DFT results

At the DFT-r2SCAN level, the (120) surface of Pd17In4Se4 (space group I4/m) shows a surface energy of 0.96 J/m2.